Simulation summary

Calculations on Mg on Hf's site near the interface of monoclinic HfO2(001) on amorphous SiO2 (1.2 Å into the monoclinic HfO2 from interface 2, at a site bonded to 7 O) with hybrid DFT (HSE06) (remark: one site in one model; this method missed its lab check) yield a transition level above valence band of monoclinic HfO2 (-1/-2) of 1.76 eV, a transition level below conduction band of monoclinic HfO2 (-1/-2) of 3.92 eV, a transition level above valence band of amorphous SiO2 (-1/-2) of 2.37 eV and a transition level below conduction band of amorphous SiO2 (-1/-2) of 5.10 eV.